First-principles data

## GdPdAl [Pnma]
DFT (r2SCAN) results
shear modulus: 33 GPa
Young's modulus: 89 GPa

## RhAl15Bi8As8 [C2]
r2SCAN+rVV10 results
shear modulus: 31 GPa
Young's modulus: 79 GPa